BEEF-vdW on rev-vdW-DF2 geometries run on pristine (111) facet of Rh, ordered monolayer of the carboxylic acid C8H8O2 (R-COOH → RCOO* + ½ H2, R = benzyl), molecular coverage 3.22 nm⁻², 1 per periodic cell (remark: this kind of calculation missed its lab check; such changes were mostly too negative) finished: work function shift ΔΦ on coating = -1.02 eV
BEEF-vdW on rev-vdW-DF2 geometries run on pristine (111) facet of Ir, ordered monolayer of the alcohol C4H10O (R-OH → RO* + ½ H2, R = butyl), molecular coverage 5.24 nm⁻², 1 per periodic cell (remark: this kind of calculation missed its lab check; such changes were mostly too negative) finished: work function shift ΔΦ on coating = -1.11 eV